ordered YScSe1.5S0.5 (No. 6) by MACE-MPA-0 (machine-learned potential) => modulus of rigidity (Hill average) 49.35 GPa, aggregate Young's modulus Y (VRH) 123.2 GPa, max. Γ phonon freq. (computed cell) 291.6 cm^-1, alloy formation enthalpy from the R3m parent compounds YScSe2 and YScS2 -16.59 meV atom⁻¹, Poisson's ratio (Hill) 0.248, longitudinal sound velocity vl (polycrystalline) 5.379 km s⁻¹
K2Li2SnSe4 (No. 12) by PET-OMat-S (machine-learned potential) => modulus of rigidity (Hill average) 15.43 GPa, aggregate Young's modulus Y (VRH) 38.74 GPa, Poisson's ratio (Hill) 0.256, longitudinal sound velocity vl (polycrystalline) 3.527 km s⁻¹, isotropic aggregate VS 2.020 km s⁻¹, Debye characteristic temperature from elastic data 226.4 K
Ta2ZrMoP4 (No. 156) by PET-MAD-S 1.6 (machine-learned potential) => modulus of rigidity (Hill average) 111.5 GPa, aggregate Young's modulus Y (VRH) 269.9 GPa, C11 251.1 GPa, C12 75.39 GPa, C13 107.8 GPa, C33 335.2 GPa
InGa2Sb3 (No. 36) by PET-MAD-S 1.6 (machine-learned potential) => modulus of rigidity (Hill average) 26.04 GPa, aggregate Young's modulus Y (VRH) 65.61 GPa, Poisson's ratio (Hill) 0.260, hardness (Vickers, empirical estimate) 3.932 GPa, longitudinal sound velocity vl (polycrystalline) 3.801 km s⁻¹, isotropic aggregate VS 2.165 km s⁻¹